Simulation summary

| Crystal | Symmetry | Method | Formation energy [eV per atom] |
|---|---|---|---|
| BaLaSn2N3 | R-3m | r2SCAN | -0.46 |
| RuIrSn6 | P4/n | PBEsol | -0.19 |